Computed values

Calculations on hexafluorobutadiene adsorbed on Mo(110), with half a layer of O in threefold hollows (2×1) (non-dissociative adsorption, θ = 0.89 nm⁻²) with r²SCAN+rVV10 (remark: a bond of the surface opens) yield a shortest bond from adsorbate F to surface Mo of 2.33 Å, a shortest bond from adsorbate C to surface Mo of 2.23 Å, a largest change in C-C bond length on adsorption of 0.160 Å and a largest change in C-F bond length on adsorption of 0.128 Å.